DFT results

Al₅As₃Sb₂ in Imm2, no. 44
functional: WC
electron effective mass: 0.32 mₑ

Au₃AlGa₂Se₆ in C2/m, no. 12
functional: DFT-r2SCAN
electron effective mass: 0.13 mₑ

La₂Sc₂InN₅ in R3m, no. 160
functional: DFT-PBEsol
electron effective mass: 0.45 mₑ

Na₅PS in P4/mmm, no. 123
functional: DFT-PBEsol
electron effective mass: 0.13 mₑ

BaMgTl₂Cl₆ in R3̄, no. 148
functional: DFT-HSE06
remark: doubtful
electron effective mass: 0.80 mₑ

Sc₄Au₄SnGe₃ in P4̄3m, no. 215
functional: DFT-PBEsol
remark: doubtful: the gap is so narrow that the bands may be inverted
electron effective mass: 0.58 mₑ

Pb₂WO₅ in C2/c, no. 15
functional: DFT-PBEsol
electron effective mass: 0.50 mₑ

Au₂In₂TeSe₃ in C2, no. 5
functional: PBEsol+D3(BJ)
electron effective mass: 0.21 mₑ